{"formula": "bixbyite yttria", "case": "Zn substitutional on Y (ZnY), charge 0, spin 1/2, on the Y site with 6 O at a mean 2.28 Å, about C1 symmetry, nucleus: Zn with 4 O at 2.00 to 2.21 Å, part of the defect, 2.86 Å from the atom with the most spin", "xc": "r2SCAN on HSE06 geometries", "remark": "a lower, rearranged state exists; the sign means little, as η is near 1", "quadrupole coupling constant of ⁶⁷Zn [MHz]": 7.34}
{"formula": "wurtzite ZnO", "sg": "P63mc", "case": "Ag on Zn's site next to Si on Zn's site, charge +2, spin 1/2, about C1 symmetry, nucleus: Zn with 4 O at 1.96 to 2.02 Å, 2.95 Å from the atom with the most spin", "xc": "HSE", "quadrupole coupling constant of ⁶⁷Zn [MHz]": 9.47, "η": 0.47, "net unpaired spin inside the atomic Voronoi polyhedron [electrons]": 0.005, "s-projected spin magnetization within the atom's PAW sphere [electrons]": -0.001, "p-orbital spin population in the atom's PAW sphere [electrons]": -0.001, "d contribution to the site's PAW-sphere spin magnetisation [electrons]": 0.007}
{"formula": "zinc-blende gallium(III) phosphide", "sg": "F-43m, #216", "case": "complex of a Zn substitutional on Ga and interstitial H (Zn_Ga–H_i), charge -1, spin 1/2, about Cs symmetry, nucleus: Zn with 4 P at 2.33 to 2.42 Å and 1 H at 2.44 Å, part of the defect, 3.89 Å from the atom with the most spin", "xc": "r2SCAN on HSE06 geometries", "remark": "this charge is never the stable one", "quadrupole coupling constant of ⁶⁷Zn [MHz]": 12.1, "net unpaired spin inside the atomic Voronoi polyhedron [electrons]": 0.034}
{"formula": "IGZO", "sg": "P2/m, #10", "case": "O vacancy (VO), Ga and Zn ordered in rows, charge +1, spin 1/2, on the O site with 3 In and 1 Zn at a mean 2.12 Å, about Cs symmetry, nucleus: Zn with 4 O at 1.92 to 2.15 Å, 3.78 Å from the atom with the most spin", "xc": "r2SCAN on HSE06 geometries", "remark": "this charge is never the stable one", "quadrupole coupling constant of ⁶⁷Zn [MHz]": 31.5, "net unpaired spin inside the atomic Voronoi polyhedron [electrons]": 0.085}
{"formula": "rutile SnO2", "sg": "P42/mnm", "case": "Ta on Sn's site next to Zn on Sn's site, charge +1, spin 1, about C1 symmetry, nucleus: Zn with 4 O at 1.94 to 2.22 Å, part of the defect, 2.31 Å from the atom with the most spin", "xc": "HSE", "quadrupole coupling constant of ⁶⁷Zn [MHz]": 22.7, "η": 0.37, "net unpaired spin inside the atomic Voronoi polyhedron [electrons]": -0.004, "s-projected spin magnetization within the atom's PAW sphere [electrons]": -0.003, "p-orbital spin population in the atom's PAW sphere [electrons]": -0.005, "d contribution to the site's PAW-sphere spin magnetisation [electrons]": 0.006}
{"formula": "bixbyite indium(III) oxide", "sg": "Ia-3, #206", "case": "complex of an Al substitutional on In and a Zn substitutional on In (AlIn–ZnIn), charge 0, spin 1/2, on the In site with 6 O at a mean 2.18 Å and the In site with 6 O at a mean 2.19 Å, about C1 symmetry, nucleus: Zn with 4 O at 2.01 to 2.14 Å, part of the defect, 2.65 Å from the atom with the most spin", "xc": "HSE", "remark": "a lower, rearranged state exists", "quadrupole coupling constant of ⁶⁷Zn [MHz]": -19.4, "η": 0.84, "net unpaired spin inside the atomic Voronoi polyhedron [electrons]": -0.001, "s-projected spin magnetization within the atom's PAW sphere [electrons]": -0.004, "p-orbital spin population in the atom's PAW sphere [electrons]": -0.004, "d contribution to the site's PAW-sphere spin magnetisation [electrons]": 0.009}
{"formula": "alpha-aluminum oxide", "case": "complex of a Cl substitutional on O and a Zn substitutional on Al (ClO–ZnAl), charge +1, spin 1/2, about C1 symmetry, nucleus: Zn with 3 O at 1.84 to 1.90 Å and 1 Cl at 2.41 Å, part of the defect, 2.77 Å from the atom with the most spin", "xc": "PBEsol on HSE06 geometries", "quadrupole coupling constant of ⁶⁷Zn [MHz]": 52.2, "net unpaired spin inside the atomic Voronoi polyhedron [electrons]": 0.009}
{"formula": "wurtzite aluminum nitride", "sg": "P63mc, #186", "case": "complex of a Zn substitutional on Al and a Zn substitutional on Al (ZnAl–ZnAl), charge -1, spin 1/2, about Cs symmetry, nucleus: Zn with 4 N at 1.99 to 2.04 Å, part of the defect, 2.03 Å from the atom with the most spin", "xc": "HSE", "quadrupole coupling constant of ⁶⁷Zn [MHz]": 20.0, "η": 0.80, "net unpaired spin inside the atomic Voronoi polyhedron [electrons]": 0.030, "s-projected spin magnetization within the atom's PAW sphere [electrons]": -0.007, "p-orbital spin population in the atom's PAW sphere [electrons]": 0.008, "d contribution to the site's PAW-sphere spin magnetisation [electrons]": 0.033}